Simulation summary

transition-state theory on HSE06-D3(BJ)//r2SCAN+rVV10 gives the etch step CF4(g) → CF3 (on 1 Hf and 1 O) + F (on 2 Hf) (CF4 breaking its C-F bond) on clean m-HfO$_{2}$(001) (simulation cell with a 1.06 nm² cross-section parallel to the surface) (remark: not checked against measurements; the surface is metastable, as it has a lower form) a log10 of the gas-surface reaction rate per open site in s⁻¹ at 1 Torr and 25 °C, gas phase as the initial state of -26.0, a log10 of the gas-surface reaction rate per open site in s⁻¹ at 1 Torr and 250 °C, gas phase as the initial state of -14.0, a log10 of the gas-surface reaction rate per open site in s⁻¹ at 1 Torr and 600 °C, gas phase as the initial state of -7.4, a log10 of the rate coefficient in s⁻¹ for crossing the activation barrier from the adsorbed state, 25 °C of -18.8 and a log10 of the rate coefficient in s⁻¹ for crossing the activation barrier from the adsorbed state, 250 °C of -5.6.
r2SCAN+rVV10 predicts that the reaction H(surface) + 1/2 Cl2(g) → Cl(surface) + 1/2 H2(g) on Si0.5Ge0.5(100)-(2×1), with one H on each dimer atom, after replacing 4.9 H per nm² by Cl (1.23 nm² cell) (remark: this method missed its lab check on metals; one random arrangement of the alloy) has a mean differential reaction energy over the range from zero to this coverage of -1.73 eV.
transition-state theory on optB88-vdW//r2SCAN+rVV10 predicts that MoO2Cl2 adsorbed on a full inhibitor layer of (dimethylamino)trimethylsilane (bound by SiMe3(NMe2) + H* → SiC3H9* + C2H7N; 3.4 per nm²), less one molecule per cell, on amorphous InGaZnO$_{4}$ film surface with an areal OH density of 6.9/nm² (1.16 nm² supercell, gas pressure 10 Pa) (remark: not checked against measurements; one patch of a glass that a learned potential made; the slab has a lower form; with estimated vibrations) has a log10(equilibrium coverage) of the molecularly adsorbed species at 400 °C, as a fraction of sites and with reactions neglected of -3.6.
r2SCAN+rVV10//rev-vdW-DF2 gives the CH$_{2}$NC(CH$_{3}$)NC + O → CHNC(CH$_{3}$)NC + OH reaction with all species adsorbed on Co(0001) (remark: not checked against measurements) a reaction energy for separately adsorbed reactants and products of 0.14 eV.
LC-ωPBE-D3(BJ)/SMD//B3LYP-D4 gives Si-O bond breaking by HF(aq) in SiO$_{2}$ modeled as a SiF$_{3}$-OSi(OSiH$_{3}$)$_{3}$ cluster (microsolvated by 3 extra waters, 1 mol/L etchant, associative route) (remark: this method missed its lab check; the change with temperature is unreliable) a log10(k$_{Eyring}$/s⁻¹) per bond at 80 °C with 1 mol/L etchant of 6.4.
r2SCAN predicts that the point defect Mn$_\text{i}$ in ZnO (remark: a lower state may be missing) has an unpaired-spin count for q = +4 of 3, an unpaired-spin count for q = +3 of 4, an unpaired-spin count for q = +2 of 5, an on-site magnetic moment of Mn in the +4 charge state, integrated over the PAW sphere of 2.82 μ_B, an on-site magnetic moment of Mn in the +3 charge state, integrated over the PAW sphere of 3.65 μ_B and an on-site magnetic moment of Mn in the +2 charge state, integrated over the PAW sphere of 4.39 μ_B.
ωB97M-V//ωB97X-D3(BJ) predicts that gas-phase ligand exchange between ZnCl$_{2}$ and AlI$_{3}$ to form ZnClI and AlClI$_{2}$ (remark: not checked against measurements) has an enthalpy of reaction at 298 K of -34.8 kJ/mol, a ΔG$_{rxn}$ (100 °C, 1 bar) of -41.1 kJ/mol, a ΔG$_{rxn}$ (200 °C, 1 bar) of -42.8 kJ/mol, a ΔG$_{rxn}$ (300 °C, 1 bar) of -44.6 kJ/mol and a ΔG$_{rxn}$ (400 °C, 1 bar) of -46.4 kJ/mol.
LDA on r2SCAN+rVV10 geometries gives a slab model of the tetragonal ZrO$_{2}$ (001) surface (P42/nmc, free-standing, 8 cation layers) (hkl for a 3.6 × 3.6 × 5.2 Å cell, adsorbate-free, in-plane cell optimized, areas quoted as cleaved) (remark: not checked against measurements) a bulk energy of the parent phase with respect to monoclinic P21/c bulk of 54.7 meV per cation.
r2SCAN+rVV10 predicts that rock-salt-structured MgO with Mg-site Be substitution (2 in 16 f.u.) ((001)-oriented film, +1% biaxial epitaxial strain, one SQS supercell, P1 symmetry, a$_{pc}$ ≤ b$_{pc}$) (remark: this method missed its lab check; r2SCAN+rVV10 missed a lab check of how strain shifts anatase's soft mode) has a frequency of the soft mode polarized along a of 410 cm^-1, an ω$_{soft}$ (E ∥ b) of 391 cm^-1, a soft-mode frequency ω$_{s}$ in the c direction of 471 cm^-1, a proportion of the ionic dielectric response along a arising from the soft phonon of 0.10, a soft-mode fraction of the ionic dielectric constant along b of 0.14 and a c-axis soft-mode contribution normalized to the c-axis ionic dielectric constant of 0.12.
r2SCAN+rVV10 gives a C atom (in C6H18N3Sn; bonded to 3 H and N; one of 6 alike) of reacted Sn(NMe2)4 (split into C6H18N3Sn (on Ir) and C2H6N (on Ir)) on bare Ir(111) (coverage 0.98 per nm²) (remark: other products may be lower) a shortest C–H bond length of 1.09 Å, a length of the longest carbon–hydrogen bond of 1.10 Å, a C–N bond length of 1.47 Å and a height relative to the topmost heavy atom of the surface before adsorption of 2.9 Å.
rev-vdW-DF2 predicts that the reaction SiH* → H* + Si* on Mo(110) precovered with 10.7 F per nm² (1.12 nm² cell) (remark: this method missed its lab check on clean surfaces' barriers; the layer has a lower arrangement that the search missed; the layer rearranges into a higher form than its reference, and a lower one may exist; the saddle is mainly another motion than the bond's breaking) has a transition-state destabilization relative to the clean surface, both energies referenced to the gas (positive = less stable) of 0.28 eV.
HSE06-D3(BJ)//r2SCAN+rVV10 gives the reaction SiH2* → SiH* + H* (decomposition of an adsorbed fragment; the group's H moves to a surface Ge atom that is bonded to its site) bridging neighbouring atoms of two dimers in one row (Ge and Ge) on otherwise clean Ge(001)-2×1, strained by +1.5% in its plane (2.64 nm² cell) (remark: r2SCAN+rVV10 missed its lab check on barriers; a state with two lone dangling bonds may have a lower, spin-polarized form) a ΔE‡ of 1.06 eV and a reverse barrier height E$_{b}$,rev of 0.76 eV.
LDA predicts that rutile TiO$_{2}$ with 2 Ti replaced by Al and 1 oxygen vacancy in a supercell of 16 formula units (pseudomorphic (110) film on SnO$_{2}$, lowest-energy arrangement identified, space group P1, parent rutile axes, a ≤ b) (remark: not checked against measurements; the rutile cell can't hold a distortion that may lower it; for one orientation of the dopants; the cell is polar, so this may be a frozen ferroelectric's response; undoped rutile TiO2 comes out much too soft; includes local shifts around the defects) has an ionic polarisation (point-charge model, formal valences) of 6.6 μC/cm².
ωB97M-V//ωB97X-D3(BJ) predicts that gas-phase ligand exchange between In(CH$_{3}$)$_{3}$ and SiCl$_{4}$ to form In(CH$_{3}$)$_{2}$Cl and SiCl$_{3}$CH$_{3}$ (remark: not checked against measurements) has an enthalpy of reaction at 298 K of -93.2 kJ/mol, a ΔG$_{rxn}$ (100 °C, 1 bar) of -94.0 kJ/mol, a ΔG$_{rxn}$ (200 °C, 1 bar) of -94.5 kJ/mol, a ΔG$_{rxn}$ (300 °C, 1 bar) of -95.0 kJ/mol and a ΔG$_{rxn}$ (400 °C, 1 bar) of -95.6 kJ/mol.
r2SCAN ΔSCF on r2SCAN+rVV10 geometries gives a C atom (in a molecule with no bond to the surface; bonded to 3 H and C; one of 2 alike) of intact adsorbed iPrOH on α-cristobalite SiO$_{2}$(101) with 4.9 Q³ silanols/nm² (adsorbed at a surface density of 0.61 × 10¹⁴ per cm²) (remark: not checked against measurements) a core-level C 1s binding-energy shift (relative to C bonded to 3 H and C in gaseous iPrOH) of 0.15 eV, an initial-state part of the C 1s shift (relative to C bonded to 3 H and C in gaseous iPrOH) of 0.80 eV and a final-state (screening) part of the C 1s shift (relative to C bonded to 3 H and C in gaseous iPrOH) of -0.65 eV.
r2SCAN ΔSCF predicts that the point defect Ag$_\text{Si}$ in beta-Si$_{3}$N$_{4}$ (charge -3, atom: Si with 4 N at 1.62 to 1.77 Å, 3.0 Å from the defect) (remark: such values missed their lab check; the frozen core may make Si's shifts 10 to 20% too large) has an E$_{B}$(Si 2p) − E$_{B}$(Si 2p, perfect crystal) of -2.14 eV, a Si 2p initial-state CLS vs. defect-free bulk of -2.10 eV and a final-state relaxation contribution to the Si 2p BE shift from the perfect-lattice value of -0.04 eV.
HSE06+rVV10 on r2SCAN+rVV10 geometries gives Ga single atom + V_Se(top) + V_Se(bottom), same column, in free-standing 1H-WSe$_{2}$ monolayer (remark: not checked against measurements) an out-of-plane migration barrier through the layer from the landing site of 2.20 eV.
scalar-relativistic r2SCAN gives an isolated pair of neutral C and Zr atoms (lowest electronic state found) a relative energy E$_{rel}$ of the second-lowest vs. the lowest electronic configuration found at 1.1 Å of 0.49 eV, a relative energy E$_{rel}$ of the second-lowest vs. the lowest electronic configuration found at 1.2 Å of 0.80 eV, a relative energy E$_{rel}$ of the second-lowest vs. the lowest electronic configuration found at 1.3 Å of 0.87 eV, a relative energy E$_{rel}$ of the second-lowest vs. the lowest electronic configuration found at 1.4 Å of 0.67 eV and a relative energy E$_{rel}$ of the second-lowest vs. the lowest electronic configuration found at 1.5 Å of 0.37 eV.
rev-vdW-DF2 predicts that the reaction Al(CH3)I2* → AlI2* + CH3* on Al-terminated θ-CuAl2(001) (remark: this method missed its lab check) has an energy barrier for the surface reaction from the adsorbed initial state of 0.70 eV and an apparent activation energy relative to the gas-phase reactant of -1.24 eV.
ωB97M-V//ωB97X-D3(BJ) gives the exit-channel complex of the gas-phase MoCl$_{4}$ + AlH(CH$_{3}$)$_{2}$ → MoHCl$_{3}$ + Al(CH$_{3}$)$_{2}$Cl ligand exchange (triplet electronic state) (remark: not checked against measurements) an enthalpy minus the summed enthalpies of the isolated reactants, all at 298 K of -153.8 kJ/mol.
HSE06 predicts that the point defect Se$_\text{Si}$ in Si (most stable geometry for each charge state) has a CTL (+2/+1) referenced to the valence band edge, cell volume changed hydrostatically by -1.5% of 0.514 eV, a CTL (+2/+1) referenced to the valence band edge, cell volume changed hydrostatically by +1.5% of 0.522 eV, a CTL (+2/+1) referenced to the valence band edge, -2% in-plane biaxial strain on (001) of 0.398 eV, a CTL (+2/+1) referenced to the valence band edge, +2% in-plane biaxial strain on (001) of 0.338 eV, a thermodynamic transition level ε(+2/+1) relative to the valence band maximum, uniaxial stress along [110] giving -1% strain of 0.439 eV and a thermodynamic transition level ε(+2/+1) relative to the valence band maximum, uniaxial stress along [110] giving +1% strain of 0.474 eV.
r2SCAN+rVV10//rev-vdW-DF2 gives CCCCC* → CCC* + C2* on Si-terminated PtSi(011) (b < a < c) (remark: the same calculation in rev-vdW-DF2 missed its lab check; a much lower path may exist) an energy barrier for the surface reaction from the adsorbed initial state of 2.95 eV.
r2SCAN+rVV10 with PBEsol's Born charges and ε∞ gives anatase-type TiO$_{2}$ containing 1 oxygen vacancy and 2 Ti-site Y for every 12 formula units (space group P1, lowest-energy configuration sampled, fully relaxed at zero pressure, a ≤ b in the parent anatase frame, single domain, strain held fixed, 0 K) (remark: this method missed its lab check; the cell is polar, so this may be a frozen ferroelectric's response) a smallest principal static dielectric constant ε$_{s}$,min of 20.9, a second-largest principal static dielectric constant of 30.6 and a largest principal zero-frequency dielectric constant of 47.6.
optB88-vdW//rev-vdW-DF2 predicts that the reaction Ru(dmpd)* + H* → Ru* + Hdmpd* on Ru(10-15) (Hdmpd: 2,4-dimethyl-1,3-pentadiene, dmpd: 2,4-dimethylpentadienyl) (remark: the same calculation in rev-vdW-DF2 missed its lab check; the saddle is only one stage's, and another may be higher; DFT didn't follow the whole path) has an activation energy relative to the separately adsorbed reactants of 1.32 eV.
r2SCAN-D4//ωB97X-D3(BJ) predicts that the electron-induced heterolytic cleavage IrBr(CO) → Ir(CO)⁺ + Br⁻ in the gas phase (remark: not checked against measurements) has a thermodynamic energy threshold E$_{thr}$ at 0 K of 8.40 eV.
BEEF-vdW on rev-vdW-DF2 geometries predicts that an ordered monolayer of the carboxylic acid C5H10O2 (R-COOH → RCOO* + ½ H2, R = butyl) on (100) face of bare copper (3.94 molecules per square nanometre, with 1 in the computational cell) (remark: not checked against measurements) has a monolayer formation energy per molecule from the uncoated substrate and the vapor (negative values favorable) of -0.76 eV and a substrate work function before coating of 4.73 eV.
ωB97M-V//ωB97X-D3(BJ) predicts that gaseous BiPh⁺ (cation of: phenylbismuth) has a spin multiplicity of the lowest electronic state of 2.
PBE0-D3(BJ)/SMD//B3LYP-D4 gives the aqueous cleavage of the Si-Cl bond of Si(OSiH3)2(OH)-Cl (a cluster model of SiO2 with leftover Cl) by HF (plus 3 explicit H2O, etchant conc. 1 M, proceeding directly with no adduct on a path other than the lowest found) (remark: this method missed its lab check) a maximum Gibbs energy rise from the reactants or any minimum to a later transition state at 25 °C of 52.0 kJ/mol.
DD-PBE0 gives interstitial O in amorphous In-Ga oxide (In:Ga = 1:1) (at a site where it rests at charge 0 as a peroxide ion, with O bonded to Ga at 1.95 Å, and O bonded to Ga at 1.92 Å, Ga at 1.96 Å) (remark: a learned potential made the glass; not checked against measurements, and a related check on crystals missed; a single hole may be bound too weakly; one site in one model) a (0/−) acceptor level below the conduction band of 1.26 eV, a (−/2−) double acceptor level below the conduction band of 1.44 eV, an acceptor ionization energy (0/−) of 2.45 eV and a (−/2−) double acceptor level above the valence band of 2.27 eV.
PBE0-D3(BJ) predicts that the gas-phase reaction Ni(OAc)2 → Ni(OAc) + OAc (remark: not checked against measurements; a ground state's spin is unsure) has a bond dissociation energy at 298 K (as an enthalpy) of 398.4 kJ/mol and a reaction entropy at 298 K and 1 bar of 182 J/(mol K).
HSE06+rVV10 on r2SCAN+rVV10 geometries gives one Sn atom on a perfect InSe monolayer without a substrate (remark: the same calculation in r2SCAN+rVV10 missed its lab check) an adsorption energy at the most stable site, relative to the isolated atom (positive = bound) of 1.31 eV and a relative energy of the permeation transition state (reference: isolated atom) of 0.10 eV.
r2SCAN gives O$_{2}$ as a molecular interstitial in an amorphous oxide with cation composition In:Zn = 1:3 (charge 0, as a triplet O2 molecule, with O bonded to no metal, and O bonded to Zn at 2.47 Å) (remark: a learned potential made the glass) a bond length d(O-O) of 1.215 Å, a largest harmonic vibrational wavenumber with only the defect atoms free to move of 1485 cm^-1 and a mean Bader atomic charge Q$_{B}$ of the specified O atoms of -0.09 e.